DFT results

formula	space group	system	method	remark	result
Zn2SiO4 (zinc silicate)	I-42d	B dopant on a Si site	the study of a defect (r2SCAN, against HSE06's band edges, with one trapped carrier's self-interaction removed)	-	E_f(defect) at EF = (EV + EC)/2 for the most favorable chemical potentials 1.44 eV
RbS2Sb	P-1	-	r2SCAN+rVV10	-	mass density 3.85 g/cm³; decomposition energy (negative if stable) -29 meV atom⁻¹; cohesive energy (E_coh) 3.32 eV per atom
Ni8PSi2	C2/m	(010) surface plane, spin polarisation off	r2SCAN	-	WF 4.9 eV
CuMo2O8Tm	P2/c	-	an optimally tuned hybrid	4f levels left out	theoretical band gap 1.7 eV
Nb16O28PSr2	Pm	spin polarisation off	r2SCAN	-	mass density 6.08 g/cm³; cohesive energy (E_coh) 6.64 eV per atom; DOS at EF 0.17 per eV per atom
Cu9Mg2Sr	P63/mmc	-	r2SCAN	-	mass density 6.63 g/cm³; decomposition energy (negative if stable) 3 meV atom⁻¹; cohesive energy (E_coh) 3.44 eV per atom; DOS at EF 0.36 per eV per atom
ThCu2P2	P-3m1	(10-11) surface	r2SCAN	-	specific surface energy 0.7 J/m²
Ni5B2	C2/c	interstitial P	PBEsol	-	P-induced change in net cell magnetic moment (one atom added) 0.00 μB